Computed values

Crystal  Space group  Functional  Birefringence Δn at 589 nm  n at 589 nm  Calculated absorption onset offset E_onset − E_g [eV]
B3P4N3Se2  P3, trigonal  an independent-particle absorption spectrum (r2SCAN, shifted to HSE06's gap)  0.020  2.09  0.24